Simulation summary

formula & space group & system & theory & result & observed \\
\hline
Ga2(SeO4)3 & R-3 & - & a calculation of effective masses (r2SCAN on HSE06's structure, without spin-orbit coupling) & energy separation between the CBM and the opposite-spin conduction band edge 0.00 eV; energy separation to the next conduction band at the CBM 1.97 eV; minimum splitting between the top two valence bands near the VBM 0.00 eV; hole effective mass in the lightest direction 8.29 m_0; hole effective mass in the heaviest direction 17.02 m_0; abs(E$_{v}$↑ − E$_{v}$↓) 0.00 eV & - \\
Sc$_{4}$C$_{3}$ & I-43d & - & a thermal average over PBEsol's bands (fitted to HSE06's, with spin-orbit coupling) & hole conductivity effective mass (HSE06 bands) 0.235 m_0 & - \\
MnHg$_{2}$In$_{4}$Pb$_{2}$ & C2/m & - & DFT-r2SCAN & net magnetization 0.00 μB/atom & - \\
Tm5Mg2S8 & Immm & - & DFT-r2SCAN & mass per unit volume 6.19 g/cm^3; ΔE vs. competing phases 39 meV/atom; N(E$_{F}$) 0.23 per eV per atom & - \\
Ta$_{2}$O$_{3}$Br$_{3}$ & Pmmm & gap: G0W0 & G0W0 from r2SCAN & calculated minimum direct G0W0 band gap without excitonic effects 2.42 eV & - \\
Si19As4 & P3m1 & - & r2SCANh & calculated band gap E$_{g}$ 1.13 eV & - \\
SrV2O4 & C2221 & element: Sr & harmonic phonons in HSE06 (with PBEsol+U's Born charges) & rms vibrational amplitude of strontium along a single axis at 0 K with the HSE06 hybrid functional 0.0361 Å; rms vibrational amplitude of strontium along a single axis at 298 K with the HSE06 hybrid functional 0.066 Å & - \\
Mg$_{2}$GeTe$_{4}$ & Pnma & temperature: 900, bands: hse06, carriers: holes, doping: 19 & perturbation theory (r2SCAN) & high-frequency dielectric constant ε$_{∞}$ used in the AMSET calculation 8.4 & - \\
Y$_{2}$Zr$_{3}$W$_{3}$N$_{12}$ & I4$_{1}$/acd & - & a learned potential, Reuss's bound at 300 K, on a structure that the potential relaxed and DFT didn't & MLIP-predicted bulk modulus (Reuss average) at 300 K 184.8 GPa & - \\
TiNbN2 & P63/mmc & - & DFT-r2SCAN & formation enthalpy -1.60 eV atom⁻¹ & - \\
NbTeI & P31m & - & DFT-HSE06 & calculated band gap E$_{g}$ 0.60 eV & - \\
CaCdO$_{2}$ & R-3m & - & r2SCAN+rVV10 & formation enthalpy -2.31 eV atom⁻¹ & - \\
Nb3O7F & Cmm2 & - & DFT-HSE06 & calculated lowest direct bandgap 3.36 eV; mass per unit volume 5.02 g/cm^3; ΔE vs. competing phases 67 meV/atom & Nb3O7F (orthorhombic, Cmmm): density = 4.37 g/cm³ (calculated from X-ray cell) \\
YTe$_{3}$ & Cmcm & wavelength: 633, thickness: 10 & r2SCAN+rVV10, from the optical spectrum & intraband plasma energy ħω_p 5.98 eV & - \\
GaS & R-3m & - & r2SCAN+rVV10 & B$_{0}$ 36 GPa & GaS (P63/mmc): bulk modulus = 37 GPa \\
BOF & Pca2$_{1}$ & - & DFT-HSE06 & calculated lowest direct bandgap 11.19 eV & - \\
ScMgAl2 & P42/mmc & - & r2SCAN+rVV10 & mean atomic volume 18.5 A^3/atom & - \\
Nb$_{4}$Ga$_{2}$C & Fd-3m & - & DFT-r2SCAN & net magnetization 0.00 μB/atom & - \\
NH$_{4}$In$_{8}$(PH$_{4}$)I$_{10}$ & Pm & - & r2SCAN+rVV10 & net magnetization 0.00 μB/atom & - \\
CuPS & P3$_{1}$ & - & r2SCAN+rVV10 & ΔE vs. competing phases 19 meV/atom & - \\
AgCu$_{3}$O$_{2}$ & R-3m & temperature: 300 & r2SCAN+U & κ$_{ph}$ ∥ c (300 K, BTE, r2SCAN with Hubbard U) 3.20 W/(m K) & - \\
Cs$_{3}$KPd$_{2}$C$_{4}$ & Cm & temperature: 300 & Boltzmann equation in PET-MAD, on a structure that the potential relaxed and DFT didn't & off-diagonal share of the lattice thermal conductivity at 300 K in an MLIP-based BTE calculation 12.09 %; fractional four-phonon scattering rate Γ$_{4}$/Γ$_{tot}$ of heat-carrying phonons at 300 K from the Boltzmann transport equation (BTE) using an ML interatomic potential 16.7 %; mean free path above which phonons carry half of the heat at 300 K (Boltzmann transport, machine-learned potential) 6.3 nm; κ$_{L}$ along a at 300 K (MLIP, BTE) 0.52 W/(m K); lattice thermal conductivity κ$_{b}$ at 300 K from BTE calculations with an ML potential 0.52 W/(m K); κ$_{ph}$ ∥ c (300 K, BTE, ML potential) 4.92 W/(m K) & - \\
Th$_{4}$CN$_{3}$ & Pm-3m & (310) surface & DFT-r2SCAN & surface energy 1.45 J/m^2 & - \\
Te$_{2}$SeO$_{7}$ & Pmn2$_{1}$ & - & r2SCAN+D4 & B$_{0}$ 33 GPa & - \\
Tb$_{2}$MnVO$_{8}$ & I-4m2 & temperature: 300 & r2SCAN+rVV10 & τ$_{4ph}$⁻¹/τ$_{tot}$⁻¹ for heat-carrying modes (r2SCAN-BTE, T = 300 K) 8.0 %; r2SCAN BTE mean free path Λ$_{50}$ at 50% thermal conductivity accumulation at 300 K 43.5 nm & - \\
LiSc2O3 & Cmmm & - & DFT-r2SCAN & relative spread of the superconducting gap over the Fermi surface (r2SCAN, with any SOC correction) 183 %; intrinsic London penetration depth from r²SCAN, with any correction for spin-orbit coupling 52 nm; clean-limit coherence length (r2SCAN, with any SOC correction) 302 nm; λ⟨ω²⟩ (r2SCAN, with any SOC correction) 794 meV²; ω$_{log}$ (r2SCAN, with any SOC correction) 37.3 meV & - \\
NaPbPd$_{6}$O$_{8}$ & Pm-3 & - & DFT-r2SCAN & mean atomic volume 12.1 A^3/atom & - \\
MgCdS$_{2}$ & R3m & temperature: 300 & Boltzmann equation in PET-MAD, on a structure that the potential relaxed and DFT didn't & off-diagonal share of the lattice thermal conductivity at 300 K in an MLIP-based BTE calculation 1.33 %; fractional four-phonon scattering rate Γ$_{4}$/Γ$_{tot}$ of heat-carrying phonons at 300 K from the Boltzmann transport equation (BTE) using an ML interatomic potential 15.2 %; mean free path above which phonons carry half of the heat at 300 K (Boltzmann transport, machine-learned potential) 44.8 nm; κ$_{L}$ along a at 300 K (MLIP, BTE) 11.61 W/(m K); lattice thermal conductivity κ$_{b}$ at 300 K from BTE calculations with an ML potential 11.61 W/(m K); κ$_{ph}$ ∥ c (300 K, BTE, ML potential) 4.60 W/(m K) & - \\
NbZn$_{2}$Ga & P4$_{2}$/mmc & (100) surface & DFT-r2SCAN & surface energy 1.94 J/m^2 & - \\
Cd4SeS3 & I-42m & - & QSGW with the vertex & fundamental gap from vertex-corrected quasiparticle self-consistent GW 2.36 eV; smallest direct gap in vertex-corrected quasiparticle self-consistent GW 2.36 eV & - \\
K$_{2}$BaNi$_{3}$O$_{6}$ & P-1 & temperature: 300 & r2SCAN+U & Γ$_{4ph}$/Γ$_{total}$ of heat-carrying phonons at 300 K (r2SCAN+U, BTE) 6.1 %; r2SCAN+U BTE phonon MFP at 50% thermal conductivity accumulation at 300 K 23.3 nm & - \\
LiMg$_{6}$CoTa$_{4}$O$_{18}$ & P3 & - & r2SCAN+rVV10 & mass per unit volume 6.52 g/cm^3; ΔE vs. competing phases 45 meV/atom; crystal binding energy relative to isolated atoms 6.33 eV atom⁻¹ & - \\